{"formula": "AuZnAl", "sg": "F-43m", "xc": "rSCAN", "calculated band gap E_g [eV]": 0.00}